Calculated properties

Rb2MgBr2Cl2 (I4/mmm) was studied in DFT-PBEsol, where its mean electron effective mass equals 0.36 electron masses.

Mg6TiO8 (Fm-3m, no. 225) was studied in HSE06+BSE, where its binding energy of the lowest direct exciton equals 2.117 eV, its energy of the lowest bright exciton equals 3.578 eV, its onset of strong absorption (10 per μm) equals 3.474 eV, its reflectance at 589 nm equals 8.777 % and its refractive index at 589 nm equals 1.842.

Within BEEF-vdW, Nb3B2 (P4/mbm, no. 127) (ε_biax = +2.4% in the (001) plane) is found to have a density of states within about 0.2 eV of the Fermi level of 0.283 states/eV per atom.

Within r2SCANh, Sr2TiPtO6 (P4/mbm, no. 127) is found to have a calculated band gap of 1.6 eV.